Crystal	System	Theory	Remark	Nearest-neighbor P-Al distance (charge state 0) [Å]	P displacement from the ideal lattice site, charge state 0 [Å]
aluminum nitride	P_N defect	DD-RSH-CAM	this charge state isn't settled	2.19	0.03